crystal  symmetry  system  method  remark  result
PtCoRh2La6  R3, rhombohedral  H_i⁰, cell size N_atoms = 30  r2SCAN meta-GGA  -  largest displacement magnitude among host-lattice atoms 0.133 Å
SnInSb  F-43m, cubic  -  r2SCAN meta-GGA  -  volume 32.3 Å³ per atom
Y6Au5Sn  Cmmm  neutral Y vacancy (next to 7 Au, 1 Sn and 6 Y), 36-atom cell  r2SCAN meta-GGA  -  density of states N(E) averaged over approximately EF ± 0.4 eV 0.560 states/eV per atom
Zn7Ir3(100)  C2/m, monoclinic  20.0-Å-thick slab  r2SCAN+SOC  -  density of states N(E) averaged over approximately EF ± 0.2 eV 0.319 states/eV per atom
BiIn2Ti5  Fmmm, orthorhombic  -  DFT (PBEsol)  -  calculated bandgap 0.00 eV
Hf3Ir5B2  P4/mbm  Pd substituting for Ir (12-fold site), 10% Pd  r2SCAN meta-GGA  -  density of states N(E) averaged over approximately EF ± 0.4 eV 0.345 states/eV per atom
Li4Ca2MgSi2N6  C2/m  Bi substituting for Si, 1 in 4  DFT (PBEsol)  -  calculated largest eigenvalue gap in the neighborhood of the Fermi level 1.130 eV; calculated occupied-unoccupied gap 0.297 eV
Ba2Zn2Al  C2/m  Au substituting for Zn (9-fold site), 1 in 12  BEEF-vdW  doubtful: it includes the strain energy of another functional's geometry  substitution energy -1.07 eV
Mg2CaAsSb(11-20)  P3m1, trigonal  6.7-Å-thick slab  MS-PBEl  doubtful: it includes the strain energy of another functional's geometry  surface energy γ 0.71 J/m²
Ga4In3AsSb6  Cm, monoclinic  V_Sb⁰ (site 4 of 6), 42-atom supercell, elemental reference states  SCAN+rVV10  doubtful: it includes the strain energy of another functional's geometry  E_form 2.93 eV
La3Ti2N6  -  (101) film, about 8 Å thick (on the ordered crystal's own axes), with Zr for the outermost Ti  DFT (PBEsol)  -  mean nearest-neighbor separation 2.125 Å; height difference Δz between the highest and lowest atoms 7.598 Å; substituent–host nearest-neighbor distance in the film 2.055 Å
In2AlN3  P-3m1  -  BLYP  -  calculated lowest direct bandgap 1.273 eV
GaRh2Mn  P4/mmm, tetragonal  -  r2SCAN meta-GGA  -  density of states N(E) averaged over approximately EF ± 0.4 eV 0.473 states/eV per atom; spin polarisation in the vicinity of the Fermi level 43.78 %; maximum local spin moment 3.937 μ_B
MnNaRb2O4  P21/m, monoclinic  N_O (site 1 of 3), 1-in-16 replacement  HSE06 hybrid DFT  -  calculated largest eigenvalue gap in the neighborhood of the Fermi level 2.298 eV; calculated occupied-unoccupied gap 2.298 eV; M_tot per cell 7 μ_B; maximum local spin moment 1.635 μ_B
Sn3Pd2RhY3(10-10)  P-62m, hexagonal  13.0-Å-thick slab  r2SCAN meta-GGA  -  mean nearest-neighbor separation 2.813 Å; vertical distance between the film's topmost and bottommost nuclei 11.40 Å; shortest interatomic distance 2.729 Å
Hg2MgSSe2(110)  Cmc21, orthorhombic  12.6-Å-thick slab  PET-OMAD-S (machine-learned potential)  -  surface energy γ 0.32 J/m²
InGeTe3  P-31m, trigonal  two-dimensional crystal, 1 layer thick  HSE06+D3(BJ)  doubtful: it includes the strain energy of another functional's geometry  enthalpy of formation -0.09 eV/atom
Rh9TaPu2(0001)  P-3m1, trigonal  13.6-Å-thick slab  PET-OMat-S (machine-learned potential)  -  surface energy γ 1.58 J/m²
CuAsSe  Pnma, orthorhombic  Cu_i⁰, cell size N_atoms = 24  HLE17  -  density of states N(E) averaged over approximately EF ± 0.4 eV 0.137 states/eV per atom
Ba5V5O14  P-3m1  Br substituting for O (2-fold site), 1 in 14  WC  doubtful: it includes the strain energy of another functional's geometry  substitution energy 3.34 eV
VAgAl2  P4/mmm  (110) surface, 7.8 Å film  PET-OMat-S (machine-learned potential)  -  surface energy γ 1.41 J/m²
Sn2Ti2Sc2O  I4/mmm, tetragonal  -  PBEsol+DMFT  -  calculated bandgap 0.00 eV
CdZnSb2Te4Cl2  C2/m, monoclinic  -  r2SCAN meta-GGA  -  enthalpy of formation -0.46 eV/atom
WVAsP(010)  Pmn21, orthorhombic  11.4-Å-thick slab  r2SCAN+D3(BJ)-ATM  -  WF 4.85 eV
Hf5C3Sn2  C2/m  P substituting for C (site 2 of 2), 1 in 9  optPBE-vdW  -  density of states N(E) averaged over approximately EF ± 0.4 eV 0.325 states/eV per atom
RbCsC2  Pnma, orthorhombic  V_C⁰, cell size N_atoms = 32  DFT (PBEsol)  -  M_tot per cell 2 μ_B; maximum local spin moment 1.504 μ_B
Mo3Se3I  R-3  neutral Mo vacancy, 28-atom cell, from the pure elements  PET-OMat-S (machine-learned potential)  -  E_form 2.11 eV
LuHOSe(010)  P21/m, monoclinic  3.9-Å-thick slab  AM05  -  conduction band minimum below the vacuum level 1.87 eV
Pd3Ca2Sb  P63/mmc, hexagonal  -  r2SCAN+SOC  -  density of states N(E) averaged over approximately EF ± 0.4 eV 0.476 states/eV per atom
Ga7AlN6P2  Cm  Si substituting for P (next to 1 Al and 3 Ga), 1 in 4  r2SCAN+SOC  -  calculated occupied-unoccupied gap 0.000 eV
Hf2ZrNbS8  P3m1  P substituting for S (site 1 of 8), 1 in 24  r2SCAN+D3(BJ)  -  substitution energy 2.91 eV
La2Ni2Ga  P4/mbm  (100) surface, 10.8 Å film  mBEEF  doubtful: it includes the strain energy of another functional's geometry  surface energy γ 1.03 J/m²